(101̄0)-oriented α-nickel(II) sulfide surface [P6₃/mmc], film thickness 9.0 Å by PBE -> DOS within ~0.2 eV of EF 0.748 states/eV per atom
Hf [Fm-3m], (110) surface, 18.7 Å film by PBE -> DOS within ~0.2 eV of EF 1.365 states/eV per atom
(1 1 0)-oriented MnPd₂Li surface [Fm3̄m], film thickness 8.5 Å by r2SCAN (remark: doubtful) -> DOS within ~0.2 eV of EF 0.300 states/eV per atom
titanium, (101̄0)-oriented slab, roughly 14 angstroms thick by LDA -> DOS within ~0.2 eV of EF 1.243 states/eV per atom
SeS [P4/mmm], (001) surface, 8.2 Å film by vdW-DF2 -> DOS within ~0.2 eV of EF 0.556 states/eV per atom
ordered FeS₀.₅Se₀.₅ [P4mm], 2D slab, 4 ML by LDA (remark: doubtful) -> DOS within ~0.2 eV of EF 0.629 states/eV per atom
(1 0 0)-oriented WFeCo₂P₂ surface [Pmn2₁], film thickness 3.6 Å by PBEsol -> DOS within ~0.2 eV of EF 1.032 states/eV per atom, spin polarization near the Fermi level -31.12 %, largest local magnetic moment (spin contribution) 2.152 Bohr magnetons
(112̄0)-oriented ZrWN₂ surface [P6̄m2], film thickness 7.3 Å by PBE -> DOS within ~0.2 eV of EF 0.278 states/eV per atom
B19 MoIr [Pmma], (001) surface, 4.8 Å film by vdW-DF-cx -> DOS within ~0.2 eV of EF 1.139 states/eV per atom
Ga2PSb [R-3m], (11-20) surface, 3.7 Å film by RPBE+D3 -> DOS within ~0.2 eV of EF 0.415 states/eV per atom
Pt3Se4Te2 [P3m1], sheet, 1 layer by vdW-DF-cx -> DOS within ~0.2 eV of EF 0.266 states/eV per atom
(1 0 0)-oriented orthorhombic nickel monosilicide surface [Pnma], film thickness 7.7 Å by PBEsol -> DOS within ~0.2 eV of EF 0.572 states/eV per atom
(112̄0)-oriented SrAl₂Si₂ surface [P3̄m1], film thickness 6.3 Å by PBEsol -> DOS within ~0.2 eV of EF 0.268 states/eV per atom
(1 1 0)-oriented NbRh surface [P4/mmm], film thickness 6.0 Å by optB88-vdW -> DOS within ~0.2 eV of EF 1.075 states/eV per atom
Hf₃CN₂ [P3̄m1] by PBE -> DOS within ~0.2 eV of EF 0.256 states/eV per atom
(1 0 0)-oriented IrCoGeSi surface [P2₁], film thickness 13.8 Å by PBEsol -> DOS within ~0.2 eV of EF 0.656 states/eV per atom